Compound & System & Method & Remark & Result \\
\hline
InSb (F-43m) with Si on 6.25% of the In sites (9.0×10²⁰ cm⁻³) & periodic array of neutral dopants, at the undoped r2SCAN+rVV10 lattice, no spin-orbit coupling & LAK on r²SCAN geometries & the same calculation in HSE06 missed its lab check; the Fermi level is uncertain; the sampled k-points may miss some valleys & height of the Fermi level above the valence band top 1.175 eV; upward shift of the absorption onset energy 0.900 eV \\
AlP:Sn (F-43m, N_Sn = 7.6×10²⁰ cm⁻³, 3.12% of Al sites) & neutral dopants arranged periodically, fixed undoped r2SCAN cell, without spin-orbit interaction & r²SCAN & the same calculation in HSE06 missed its lab check & height of the Fermi level above the valence band top 2.251 eV; electron optical mass 0.439 m_0; unscreened free-carrier plasma energy 1.54 eV \\
hexagonal wurtzite-phase CdS, space group P6₃mc (No. 186), with Al on 6.25% of the Cd sites (1.2×10^21 cm^-3) & non-SOC calculation, ordered array of charge-neutral dopants, undoped r2SCAN+rVV10 cell parameters & TASK on r²SCAN geometries & the same calculation in HSE06 missed its lab check; the Fermi level is uncertain & height of the Fermi level above the valence band top 3.834 eV; upward shift of the absorption onset energy 1.158 eV \\
R3m-phase InGaZnO$_4$ doped on the Zn site at Sb/(Sb + Zn) = 11.1 at.% (1.4×10²¹ Sb atoms/cm³) & crystalline, separate Ga and Zn layers, periodic dopants (q = 0, site sym. m), undoped r2SCAN cell, w/o SOC & HSE06 on r²SCAN geometries & this method missed its lab check; another form is close in energy, and other methods may prefer it & height of the Fermi level above the valence band top 4.443 eV; upward shift of the absorption onset energy 1.460 eV; electron optical mass 0.488 m_0; unscreened free-carrier plasma energy 1.96 eV \\
P4̅m2 InAlP$_2$ with Se at 6.8×10²⁰ cm⁻³ on 3.12% of P sites & ordered alloy phase, periodic dopants in the neutral charge state, undoped r2SCAN lattice vectors, spin-orbit effects omitted & HSE06 on r²SCAN geometries & this method missed its lab check; the sampled k-points may miss some valleys & height of the Fermi level above the valence band top 2.536 eV; electron optical mass 0.413 m_0; unscreened free-carrier plasma energy 1.51 eV \\
c-BN:Si (F-43m) with Si_B on 3.12% of B sites, 2.7×10²¹ cm⁻³ & neutral dopants arranged periodically, fixed undoped r2SCAN cell, without spin-orbit interaction & LAK on r²SCAN geometries & the same calculation in HSE06 missed its lab check & height of the Fermi level above the valence band top 6.015 eV; electron optical mass 0.455 m_0; unscreened free-carrier plasma energy 2.84 eV \\
P6₃mc phase of InN with 2.78% of its nitrogen atoms replaced by oxygen (8.9×10²⁰ cm⁻³) & neutral dopants arranged periodically, fixed undoped r2SCAN cell, without spin-orbit interaction & LAK on r²SCAN geometries & the same calculation in HSE06 missed its lab check & height of the Fermi level above the valence band top 1.788 eV; upward shift of the absorption onset energy 1.596 eV; electron optical mass 0.417 m_0; unscreened free-carrier plasma energy 1.72 eV \\
anatase TiO2 (I41/amd) with W on 3.12% of the Ti sites (9.1×10²⁰ cm⁻³) & periodic array of neutral dopants, at the undoped r2SCAN lattice, no spin-orbit coupling & LAK on r²SCAN geometries & the same calculation in HSE06 missed its lab check; the band is ill-defined at some k-points; the Fermi level is uncertain & height of the Fermi level above the valence band top 3.257 eV \\